{"formula": "LiSrAs (010)", "sg": "Pnma", "case": "6.7 Å thick", "xc": "GW (G0W0@r2SCAN)", "calculated band gap [eV]": 2.2}
{"formula": "Ga5ScN6", "sg": "C2/m", "xc": "r2SCAN", "calculated band gap [eV]": 2.1}